Simulation summary

According to PBEsol on HSE06 geometries, a nearest-neighbor V(Si)–H(i) pair in diamond cubic silicon (charge 0, spin 1/2, about Cs symmetry, nucleus: Si with 3 Si at 2.34 Å, with the most spin) (remark: the isotropic part lacks core polarization) has an isotropic ²⁹Si hyperfine coupling a of -226 MHz and an axial ²⁹Si hyperfine coupling b (A∥ = a + 2b) of -44.7 MHz.